DFT results

* hydroxyl-terminated monoclinic HfO2 (-111) (terminal OH: 2.3 nm⁻², bridging OH: 2.3 nm⁻², H2O: 2.3 nm⁻²), Ru atom (bonded to 4 O, and to 2 O of the surface) of intact adsorbed RuO4, adsorbed at a surface density of 0.76 × 10¹⁴ per cm²: r2SCAN ΔSCF on r2SCAN+rVV10 geometries (remark: its lab check passed, but had no case like this; its calibration, in a metal, may not carry over; a bond of the surface opens; less sure, as electrons probably drifted into a level that the hole pulls down; functionals disagree widely; less sure for a transition metal in a compound) BE(Ru 3d5/2) relative to E_vac of the surface prior to adsorption (single-line experimental calibration) 292.17 eV
* clean Ru(0001), surface Ru atom (bonded to 9 Ru, and to Hf of the adsorbate; 0.1 Å below the adsorbate-free surface's top heavy atom) beside intact adsorbed Hf(OEt)4, adsorbed at a surface density of 0.63 × 10¹⁴ per cm²: PBEsol ΔSCF on r2SCAN+rVV10 geometries (remark: its lab check passed, but had no case like this) Ru 3d5/2 core-level binding energy relative to EF (calibrated against one experimental peak) 279.50 eV, Ru 3d5/2 binding energy shift relative to the substrate peak -0.50 eV